DFT (PBE) run on MoS2 (molybdenum disulfide), Nb_{Mo} in a sheet, sublattice concentration 1/12 (remark: doubtful) finished: net spin moment of the cell = 0.464 μB, largest spin moment on one atom = 0.035 μB
DFT-LDA run on SnHfO4 (P21/c, no. 14), (001) slab, slab thickness = 8.0 Å finished: ionization energy = 6.9 eV
vdW-DF-cx run on AlInO3 (R3c, no. 161), (11-20) slab, slab thickness = 7.7 Å (remark: doubtful: it includes the strain energy of another functional's geometry) finished: surface energy = 1.6 J/m²
MACE-MPA-0 (machine-learned potential) run on Al2GaYO6 (R32, no. 155) (remark: doubtful: the cell and its end members may not have kept one structure) finished: energy of mixing from YAlO3 and GaAlO3 in the R-3c structure = 73.44 meV/atom
DFT (PBEsol) run on NbTiGe4 (F222, no. 22), (110) slab, slab thickness = 8.6 Å finished: surface energy = 2.0 J/m²
PBE+D3(BJ) run on poitevinite (H2CuSO5), 2D slab, layer count 1 finished: electron effective mass = 5.34 electron masses
RPBE run on HfNbS4 (P2/m), sheet, 2 layers finished: density of states within about 0.2 eV of the Fermi level = 0.407 states/eV per atom
r2SCAN meta-GGA run on MgSO4 (Cmcm), neutral Mg-on-S antisite, 36-atom cell, from the pure elements (remark: doubtful: the run may have ended in a false, metastable or unconverged electronic or spin state) finished: formation energy = 7.1 eV
r2SCAN meta-GGA run on hexagonal germanium dioxide, (0001) slab, slab thickness = 9.5 Å finished: ionization energy = 8.6 eV
DFT-LDA run on Al2ScYO6 (R3, no. 146) finished: electron effective mass = 0.77 electron masses
DFT (PBE) run on Zr3CN2 (P-3m1, no. 164), (10-10) slab, slab thickness = 11.4 Å finished: work function = 3.5 eV
r2SCAN meta-GGA run on GeSb2Te4 (R-3m) (remark: doubtful) finished: density of states within about 0.2 eV of the Fermi level = 0.306 states/eV per atom
HSE06@PBE run on Cd3Mg3S4Se2 (Cm, no. 8), neutral Cd_{Mg} (next to 5 S and 1 Se), 36-atom simulation cell finished: theoretical widest gap near the Fermi level = 1.329 eV, theoretical gap between filled and empty levels = 1.329 eV
HSEsol run on WS2 (P63/mmc), sheet, 1 layer finished: theoretical smallest direct gap = 2.427 eV; vs measured: bulk WS2 (P63/mmc): smallest direct gap 2.0 eV (300 K, A exciton transition energy, exciton binding not added)
DFT (PBE) run on CuO (cupric oxide) (P42/mmc, no. 131), (101) slab, slab thickness = 5.1 Å finished: mean distance to the nearest neighbour = 1.859 Å, distance between the film's outermost nuclei = 3.597 Å, shortest distance between two atoms = 1.834 Å
r2SCAN meta-GGA run on pyrite iridium oxide, Cr_{Ir}, sublattice concentration 1/8 finished: lattice constant a = 4.866 Å, mean distance from the doped site to its 6 nearest neighbours = 1.976 Å, change in volume per atom = -0.882 %